Calculated properties

step ZrBr4* + AlCl2* → AlBrCl2* + ZrBr3* on ZrAl3(110) (D0_23 structure, Al-terminated) by r2SCAN+rVV10//rev-vdW-DF2 (remark: the same calculation in rev-vdW-DF2 missed its lab check) => activation barrier from the separately adsorbed reactants 0.68 eV
step AlH2* + CuI* → AlH2I* + Cu* on the η2-CuAl(001) surface terminated by Al/Cu (setting b < c < a) by optB88-vdW//rev-vdW-DF2 (remark: the same calculation in rev-vdW-DF2 missed its lab check; the saddle is only one stage's, and another may be higher; DFT didn't follow the whole path) => activation barrier from the separately adsorbed reactants 0.47 eV
elementary step Ru(CH3)Cl(CO)3* + H* → RuCl(CO)3* + CH4* on Al/Ru-terminated RuAl(110) by r2SCAN+rVV10//rev-vdW-DF2 (remark: the same calculation in rev-vdW-DF2 missed its lab check; a much lower path may exist; the slab's lower magnetic state isn't used) => activation barrier from the separately adsorbed reactants 2.01 eV
*Ni(CH3)Cl + *H → *NiCl + *CH4 on Ni(111) by optB88-vdW//rev-vdW-DF2 (remark: the same calculation in rev-vdW-DF2 missed its lab check; the saddle is only one stage's, and another may be higher; DFT didn't follow the whole path) => activation barrier from the separately adsorbed reactants 0.55 eV
*CHC(O)O + *O → *CC(O)O + *OH on Rh(100) by rev-vdW-DF2 (remark: this method missed its lab check) => activation barrier from the separately adsorbed reactants 0.83 eV
reaction Co(EtCp)* + H* → Co* + EtCpH* on Co/Si-terminated CoSi2(110), EtCpH: 1-ethylcyclopentadiene by rev-vdW-DF2 (remark: this method missed its lab check) => activation barrier from the separately adsorbed reactants 0.81 eV
reaction Ru(Me-amd)2(CO)2* + O* → Ru(Me-amd)(CO)2* + CH3NC(CH3)(O)NCH3* on Ru(0001) precovered with 7.5 O per nm², 1.59 nm² cell, Me-amd: N,N'-dimethylacetamidinate by optB88-vdW//rev-vdW-DF2 (remark: the same calculation in rev-vdW-DF2 missed its lab check on clean surfaces' barriers; the barrier may be far too high, as the path may not begin at the reactant's lowest pose; the barrier may be too low, as DFT didn't follow the whole path; a lower path may have been missed; only an estimate, as no saddle converged) => activation barrier from the separately adsorbed reactants 4.04 eV
reaction Ir(EtCp)(CO)2* + O* → Ir(cyclo[C(CHCH3)CHCHCHCH])(CO)2* + OH* on Ir(111) precovered with 7.4 O per nm², lateral cell area: 1.61 nm² by RPBE//rev-vdW-DF2 => activation barrier from the separately adsorbed reactants 1.50 eV